DFT results

| Compound | Symmetry | System | Theory | Net magnetic moment [μB/atom] |
|---|---|---|---|---|
| CrFeTe₂ | P-3m1 | (10-10) face, 13.9 Å slab | PBE | 1.1 |